DFT results

We ran r2SCAN+rVV10 on the potassium lanthanum uranium selenide K3La3USe8 (space group R-3m, No. 166) and found that its ab-plane hole mass is 13 m_e.
We ran DFT-r2SCAN on Dy2Al3Ge4 (space group Cmce) and found that its imaginary part of the interband dielectric function at 0.5 eV is 46, its imaginary part of the interband dielectric function at 0.75 eV is 38, its imaginary part of the interband dielectric function at 1 eV is 42, its imaginary part of the interband dielectric function at 1.25 eV is 44, its imaginary part of the interband dielectric function at 1.5 eV is 43 and its imaginary part of the interband dielectric function at 2 eV is 35.
We ran r2SCAN+U on the sodium vanadium fluoride Na2V3F8 (space group C2/m, No. 12) and found that its magnetization M is 0.0 μB/atom.
We ran DFT-r2SCAN on the lanthanum vanadium nickel phosphide LaVNiP2 (space group I-4m2, No. 119) and found that its bare intraband plasma frequency ħω_p is 1.84 eV, its unscreened plasma energy (minimum over polarisation directions) is 1.73 eV, its position of the lowest plasmon resonance is 16.13 eV, its solar energy absorption of an opaque layer is 51 %, its light transmittance τv of a 10 nm layer is 29 % and its width of the hyperbolic region is 0.00 eV.
When MgZrPd6 (space group P4/mmm) is calculated with DFT-r2SCAN (remark: metallic, and in good metals electrons carry most of the heat), the Pugh's ductility index (B/G) is 2.76, the longitudinal wave speed cL is 4.89 km s⁻¹, the sound velocity vT (shear mode) is 2.42 km s⁻¹, the mean acoustic wave velocity is 2.71 km s⁻¹, the characteristic Debye temperature Θ is 323 K and the minimum lattice thermal conductivity κ_min is 0.87 W m-1 K-1.
When the protactinium neptunium oxide Pa2NpO6 (space group P-3m1, No. 164) is calculated with r2SCAN+U, the size of the spin moment per protactinium atom with spin-orbit interaction included is 0.33 μB, the size of the spin moment per neptunium atom with spin-orbit interaction included is 3.28 μB and the net spin moment with SOC is 4.67 μB per formula unit.
When intermetallic BaMgIn2Sn (space group Imm2, No. 44) is calculated with DFT-r2SCAN, the density of electronic states at εF is 0.26 per eV per atom.
When the lead europium sulfide PbEu2S3 (space group P-3m1, No. 164) is calculated with DFT-HSE06, the calculated Eg is 1.2 eV.